Calculated properties

Task: estimate the r²SCAN result for the Σ5 (310)[001] symmetric tilt coincidence-site-lattice boundary in CsCl-type RuAl with Co occupying the Al site (on an Al site at a distance of 2.5 Å from the grain boundary plane, 1 solute atom per 0.84 nm² of boundary) (remark: not checked against measurements).
Answer: segregation energy from a substitutional site in bulk RuAl (negative if bound) 0.32 eV

Task: estimate the r2SCAN-D4//ωB97X-D3(BJ) result for the SiCl₂⁺ + SH + 2e⁻ channel in electron ionization of gas-phase SiCl₂(SH) (remark: not checked against measurements).
Answer: thermochemical threshold energy at 0 K 11.60 eV

Task: estimate the r2SCAN+rVV10 on rev-vdW-DF2 geometries result for an ordered monolayer of the thiol C12H10S (R-SH → RS* + ½ H2, R = biphenyl-4-yl) on pristine Cu(100) (remark: not checked against measurements; without the metal adatoms that real thiolates bind; a small difference, which magnifies errors).
Answer: reaction energy per added molecule (on going from 3.94 to 4.51 per nm², negative if favourable) -2.6 eV and reaction energy per added molecule (on going from 4.51 to 5.26 per nm², negative if favourable) -1.4 eV

Q: What does rev-vdW-DF2 give for the reaction Ru(PhEt)(chd)* + O* → Ru(cyclo[C(CH2CH2)CHCHCHCHCH])(chd)* + OH* on Ru(10-15) (PhEt: ethylbenzene, chd: 1,3-cyclohexadiene) (remark: this method missed its lab check; a bond is so stretched that an adsorbate may be little more than its pieces; the barrier may be far too high, as the path may not begin at the reactant's lowest pose)?
A: The activation barrier from the separately adsorbed reactants is 1.82 eV.

Task: estimate the RPBE//rev-vdW-DF2 result for the dissociation of adsorbed CH₃CH₂C into adsorbed CH₃CHC and adsorbed H on the Si-terminated (021) surface of C49-TiSi₂ (indexed with a < c < b) (remark: not checked against measurements).
Answer: reaction energy (each species adsorbed separately) 0.41 eV

Q: What does r2SCAN on HSE06 geometries give for the hafnium vacancy in HfZrO₄ in Pc (polar orthorhombic phase, Hf and Zr in alternate (001) planes, charge -3, spin 1/2, about C1 symmetry, nucleus: Hf with 7 O at 2.04 to 2.26 Å, 3.21 Å from the atom with the most spin) (remark: this charge is never the stable one)?
A: The net spin on the atom (in its Voronoi cell) is -0.003 electrons.

Q: What does HISS give for Cr on Si's site in alpha-quartz SiO2 in P3221 (net spin 3 μB at charge -1 and 4 μB at charge -2, in a metastable form at charge -2) (remark: such values missed their lab check)?
A: The emission width at 0 K (hole capture at charge -2) is 0.66 eV.

Task: estimate the ωB97M-V//r2SCAN+rVV10 result for the etch step (*Si)Ge(OH)3 → *Si(OH) + Ge(OH)2(g) (Ge(OH)2 leaving) on (111) surface of silicon with one H atop every top-layer Si atom (simulation cell with a 1.15 nm² cross-section parallel to the surface) (remark: r2SCAN+rVV10 missed its lab check on barriers).
Answer: activation barrier 1.12 eV and reverse barrier (from the adsorbed products) 1.20 eV

Task: estimate the r²SCAN result for a silicon interstitial defect in zinc-blende InP (at the lowest point of the migration energy curve) (remark: a rival form or path lies close; this method missed its lab check).
Answer: isotropic principal value of the elastic dipole (positive if it expands the crystal) (charge +2, Fermi level at the valence band top) 9.3 eV

Task: estimate the r2SCAN-D4//PBE0-D3(BJ) result for the gas-phase reaction In(iPr-amd)3 + H2O → In(OH)(iPr-amd)2 + HiPr-amd (iPr-amd: N,N'-diisopropylacetamidinato) (remark: not checked against measurements; the saddle lies below the separated products; the barrier from the reactants' complex may be much higher).
Answer: activation enthalpy at 298 K (one step, from separated reactants) -7.7 kJ/mol

Task: estimate the r2SCAN-D4/SMD//B3LYP-D4 result for the reaction in which water breaks the Si-H bond of aqueous SiH₂F-H (3 additional explicit water molecules, pure water, associative mechanism) (remark: this method missed its lab check; no saddle was found, so a constrained structure stands in for it; in ωB97M-V/SMD it lies below a neighboring minimum, so is no barrier from that side).
Answer: Gibbs energy of the first transition state relative to the separated reactants (Si-O forms, 25 °C) 17.9 kJ/mol

Q: What does ωB97M-V//ωB97X-D3(BJ) give for the gas-phase reaction MoO2Br2 + Si(OCH3)(OSiH3)3 → MoO2(OSi(OSiH3)3)Br + CH3Br (second reactant: a molecular model of a methoxy group; surface modeled: silica) (remark: not checked against measurements)?
A: The reaction enthalpy at 298 K is -29.3 kJ/mol, the Gibbs energy of reaction at 100 °C and 1 bar is -13.6 kJ/mol, the Gibbs energy of reaction at 200 °C and 1 bar is -9.8 kJ/mol, the Gibbs energy of reaction at 300 °C and 1 bar is -6.0 kJ/mol and the Gibbs energy of reaction at 400 °C and 1 bar is -2.4 kJ/mol.

Task: estimate the binary-encounter-Bethe (BEB) theory on Hartree-Fock orbitals with an ωB97M-V threshold result for gaseous SbH2(OMe) (name: dihydrido(methoxo)antimony) (remark: not checked against measurements).
Answer: peak total electron-impact ionization cross section 9.25 Å² and electron energy at the peak of the ionization cross section 70 eV

Task: estimate the ωB97M-V/SMD//B3LYP-D4 result for the attack of aqueous OH⁻ on the SiGe cluster model Ge(GeH₃)(SiH₃)(OH)-GeH₃ with cleavage of the Ge–Ge bond (1 M etchant, 3 more waters treated explicitly, associative channel) (remark: this method missed its lab check).
Answer: Gibbs energy of the product complex relative to the separated reactants (25 °C) 16.8 kJ/mol

Task: estimate the binary-encounter-Bethe (BEB) theory on Hartree-Fock orbitals with an ωB97M-V threshold result for gaseous AlH(iPr) (name: hydrido(isopropyl)aluminium) (remark: not checked against measurements).
Answer: total electron-impact ionization cross section at 50 eV 12.0 Å², total electron-impact ionization cross section at 70 eV 12.2 Å², total electron-impact ionization cross section at 100 eV 11.6 Å², total electron-impact ionization cross section at 200 eV 8.80 Å², total electron-impact ionization cross section at 500 eV 5.00 Å² and total electron-impact ionization cross section at 1000 eV 2.99 Å²

Task: estimate the r2SCAN+rVV10 result for the reaction RuO3(OH)* + H2 → RuHO2(OH)2* on Cu2O(100) with 5.6 bridging OH per nm² (a model of copper's native oxide), carrying the product of O-H* + RuO4 → O-RuO3(OH)* (cell footprint 1.43 nm²) (remark: not checked against measurements; a spin crossing wasn't calculated; the precursor's own reaction is doubtful).
Answer: activation barrier (from the adsorbed state) 1.45 eV and transition-state energy (relative to the separated reactants) 1.35 eV